| compound | space group | case | theory | exciton binding energy (lowest direct state) [eV] | lowest bright exciton energy [eV] | refractive index n at 589 nm with electron-hole interaction |
|---|---|---|---|---|---|---|
| CsIF$_6$ | R-3 | +2% biaxial strain in the (10-10) plane | G0W0+BSE | 2.368 | 5.083 | 1.572 |